{"formula": "1T-titanium disulfide", "case": "neutral point defect Vac(S), under +3% of biaxial strain in the (0001) plane, 27-atom cell", "xc": "LDA", "electronic density of states near the Fermi level (within about 0.4 eV) [states/eV per atom]": 0.379}